DFT results

Compound	Space group	Theory	Result
Nb6Zn7 intermetallic	R-3m	DFT (r2SCAN)	mean Nb Bader volume 16.8 Å3; mean Zn Bader volume 14.2 Å3
RuPdPt14 intermetallic	P4/mmm	DFT (r2SCAN)	mean Ru Bader volume 13.1 Å3; mean Pd Bader volume 13.4 Å3; mean Pt Bader volume 15.5 Å3
HfZrPd intermetallic	I4mm	DFT (r2SCAN)	mean Hf Bader volume 17.8 Å3; mean Zr Bader volume 17.1 Å3; mean Pd Bader volume 22.9 Å3
YTaPd6 intermetallic	P4/mmm	DFT (r2SCAN)	mean Y Bader volume 13.1 Å3; mean Ta Bader volume 13.1 Å3; mean Pd Bader volume 17.1 Å3
OPaRbSe2	P2_1/m	r2SCAN+rVV10	mean Rb Bader volume 28.3 Å3; mean Pa Bader volume 19.8 Å3; mean O Bader volume 19.0 Å3; mean Se Bader volume 39.7 Å3
SrSO4 (strontium sulfate)	I4_1/a	DFT (r2SCAN)	mean Sr Bader volume 16.6 Å3; mean S Bader volume 3.3 Å3; mean O Bader volume 14.2 Å3
LiIn5I6	C2/m	r2SCAN+rVV10	mean Li Bader volume 4.4 Å3; mean In Bader volume 30.4 Å3; mean I Bader volume 46.3 Å3
zirconium nickel antimonide (Zr2Ni9Sb)	P4/mmm	DFT (r2SCAN)	mean Zr Bader volume 12.0 Å3; mean Ni Bader volume 12.5 Å3; mean Sb Bader volume 16.5 Å3
KBa2Ga2F11	I4/mmm	DFT (r2SCAN)	mean K Bader volume 22.7 Å3; mean Ba Bader volume 22.3 Å3; mean Ga Bader volume 6.4 Å3; mean F Bader volume 15.1 Å3
hafnium nitride (Hf4N3)	I4/mmm	DFT (r2SCAN)	mean Hf Bader volume 14.2 Å3; mean N Bader volume 12.0 Å3
Br2Cl4K2Ni	I4/mmm	r2SCAN+U+rVV10	mean K Bader volume 20.6 Å3; mean Ni Bader volume 8.7 Å3; mean Br Bader volume 31.9 Å3; mean Cl Bader volume 27.9 Å3
yttrium palladium antimonide (YPd7Sb2)	I4/mmm	DFT (r2SCAN)	mean Y Bader volume 13.2 Å3; mean Pd Bader volume 19.0 Å3; mean Sb Bader volume 19.1 Å3
TiRuSn intermetallic	Pnma	DFT (r2SCAN)	mean Ti Bader volume 11.0 Å3; mean Ru Bader volume 20.1 Å3; mean Sn Bader volume 19.0 Å3
Ba2ErCl7	P21/c	r2SCAN+rVV10	mean Ba Bader volume 25.7 Å3; mean Er Bader volume 14.4 Å3; mean Cl Bader volume 29.5 Å3
Hf2CrRh intermetallic	P4/mmm	DFT (r2SCAN)	mean Hf Bader volume 14.6 Å3; mean Cr Bader volume 17.1 Å3; mean Rh Bader volume 21.3 Å3
Ru3Sb2Sc3Si	P-62m	DFT (r2SCAN)	mean Sc Bader volume 10.7 Å3; mean Ru Bader volume 20.3 Å3; mean Si Bader volume 12.9 Å3; mean Sb Bader volume 26.2 Å3